Calculated properties

compound & system & method & remark & result \\
\hline
near-interfacial aluminum vacancy in the Al$_2$O$_3$/Al$_{0.25}$Ga$_{0.75}$N(0001) system & 3.4 Å into Al$_{0.25}$Ga$_{0.75}$N from interface 1, Ga-polarity (0001) face of Al$_{0.25}$Ga$_{0.75}$N touching Al$_2$O$_3$, 4 bonds to N & r²SCAN & one site in one model; the same calculation in HSE06 missed its lab check & ε(0/-1) − E$_{VBM}$, Al$_{0.25}$Ga$_{0.75}$N 0.91 eV; ε(-1/-2) − E$_{VBM}$, Al$_{0.25}$Ga$_{0.75}$N 1.39 eV; ε(-2/-3) − E$_{VBM}$, Al$_{0.25}$Ga$_{0.75}$N 1.99 eV \\
near-interface V_Al, SiO$_2$ on the polar faces of Al$_{0.25}$Ga$_{0.75}$N & 1.4 Å inside Al$_{0.25}$Ga$_{0.75}$N from its N-polar (000-1) interface with SiO$_2$ (interface 2), bonded to 4 N & TASK & one site in one model; one charge is only metastable; the defect moves or rebonds away from this site; includes a wider rearrangement of the stack; the same calculation in HSE06 missed its lab check & ε(+4/+3) − E$_{VBM}$, Al$_{0.25}$Ga$_{0.75}$N -0.47 eV \\
a Ga vacancy near the interface of Si3N4 on the polar faces of Al0.25Ga0.75N & 3.9 Å into the Al0.25Ga0.75N from interface 2, the N face, (000-1), of Al0.25Ga0.75N against Si3N4, at a site bonded to 4 N & HISS & one site in one model; the defect moves or rebonds away from this site; the same calculation in HSE06 missed its lab check & ε(+4/+3) − E$_{VBM}$, Al$_{0.25}$Ga$_{0.75}$N 0.67 eV; ε(+3/+1) − E$_{VBM}$, Al$_{0.25}$Ga$_{0.75}$N 1.12 eV \\
Ga-vacancy defect near the interface of a pseudomorphically strained Al$_{0.25}$Ga$_{0.75}$N epilayer on GaN(0001) & 4.2 Å into Al$_{0.25}$Ga$_{0.75}$N from interface 1, Ga-face (0001) GaN against Al$_{0.25}$Ga$_{0.75}$N, site bonded to 4 N & HSE06 & one site in one model; this method missed its lab check & ε(-1/-2) − E$_{VBM}$, Al$_{0.25}$Ga$_{0.75}$N 1.94 eV; CTL (-1/-2) depth below the Al$_{0.25}$Ga$_{0.75}$N CBM 1.77 eV; ε(-2/-3) − E$_{VBM}$, GaN 2.18 eV; CTL (-2/-3) depth below the GaN CBM 1.03 eV; ε(-2/-3) − E$_{VBM}$, Al$_{0.25}$Ga$_{0.75}$N 2.36 eV; CTL (-2/-3) depth below the Al$_{0.25}$Ga$_{0.75}$N CBM 1.36 eV \\